gallium iodide (GaI2) in C2, No. 5, (100)-oriented surface, slab thickness = 20.6 Å; r2SCAN; electron affinity: 3.87 eV
IrRhZn4Si2 in P-6m2, (11-20) surface, 6.0 Å film; PBEsol (remark: doubtful); density of states within about 0.2 eV of the Fermi level: 0.475 states/eV per atom
HfCuNS (11-20) in R-3m, No. 166, slab thickness = 7.2 Å; PET-OMat-S (machine-learned potential); surface energy: 0.88 J/m²
Au8Sn intermetallic in I4/mmm, No. 139, (100)-oriented surface, slab thickness = 8.8 Å; HSE06 (remark: doubtful: it includes the strain energy of another functional's geometry); surface energy: 0.88 J/m²
SrPtAuSn2 intermetallic, thin (100)-oriented layer, thickness t ≈ 9 Å (ordered-cell indices), In substitution at the outermost Sn sites; PBEsol; mean distance to the nearest neighbour: 2.780 Å; height between the outermost atoms: 7.688 Å; distance from a replaced site to the nearest atom of the rest of the film: 2.661 Å
V7Ru intermetallic in Im-3m, No. 229, Ru(V)^0 defect (next to 8 V), 32-atom host supercell; HISS; density of states within about 0.4 eV of the Fermi level: 0.922 states/eV per atom
TiAl2 in Pmmn, (010) surface, 3.7 Å film; SG4; density of states within about 0.2 eV of the Fermi level: 1.217 states/eV per atom
Cd4STe3 in P-4m2, No. 115, S(Te)^0 defect (site 1 of 2), 32-atom supercell, referenced to the pure elements; MACE-MPA-0 (machine-learned potential); formation energy: -0.16 eV
AlGa2B2P5 (010) in Cm, No. 8, slab thickness = 3.5 Å; HSE06; electron affinity: 3.71 eV
MgFe6Ge4, (0001) film, about 13 Å thick (on the ordered crystal's own axes), with Si for the outermost Ge; HSE06; net magnetic moment: 1.44 μB per atom
NbIrCo4 intermetallic in F-43m, No. 216; PBEsol+DMFT; largest lasting moment of a d shell in the paramagnet: 0.617 μB; largest instantaneous moment of a d shell: 1.739 μB
titanium platinum nickel germanide (Ti3Pt2NiGe3) in Imm2, No. 44, Al(Ge) defect (next to 2 Ni, 2 Pt and 6 Ti), 1 of 12 replaced; r2SCAN; substitution energy: 0.73 eV
Nb3Mn5Co3Al intermetallic in P3m1, No. 156, Al(Nb)^0 defect (next to 3 Al, 6 Co, 6 Mn and 1 Nb), 36-atom host supercell; PBEsol (remark: doubtful); net spin moment of the cell: 2.73 μB
Mg2Pd intermetallic in I4/mcm, No. 140; r2SCAN; formation energy: -0.53 eV per atom
HfFeRhIn in F-43m, Pb substituting for In, 1 in 8; PBEsol; substitution energy: 1.03 eV
hafnium vanadium nitride (HfV3N4) in Pm-3m, No. 221; PBEsol (remark: doubtful: the cell and its end members may not have kept one structure); energy of mixing from HfN and VN in the Fm-3m structure: 88.22 meV/atom
PtTaSe2Te2 in P-3m1, No. 164, Se(Pt)^0 defect, 24-atom host supercell; optB88-vdW; density of states within about 0.4 eV of the Fermi level: 0.390 states/eV per atom
GaIn4As2Sb3 (100) in Imm2, No. 44, slab thickness = 8.9 Å; HSE06; ionization potential: 4.96 eV
TaNbVW intermetallic in F-43m, No. 216; PBEsol; lowest optical phonon at the zone centre (negative if imaginary): 171.0 cm⁻¹
In2Ga2Se3Te in Pm, sheet, 3 layers; r2SCAN+D3(BJ); cleavage energy: 0.20 J/m²
PuIr3B2 in P6/mmm; PBEsol; largest spin moment on one atom: 4.802 μB
Mg14InBi in P-6m2, neutral In interstitial, 48-atom cell, from the pure elements; HSE06 (remark: doubtful: it includes the strain energy of another functional's geometry); formation energy: 1.83 eV
15R-ZnS, Nb(Zn) defect (site 4 of 5), x_Nb = 6.67%; GW (G0W0@r2SCAN); computed widest gap near the Fermi level: 1.625 eV [measured: undoped ZnS (β, F-43m): band gap 3.54 eV (300 K)]
SnGeSi in P-3m1, No. 164, V(Ge)^0 defect, 24-atom host supercell; WC; density of states within about 0.4 eV of the Fermi level: 0.289 states/eV per atom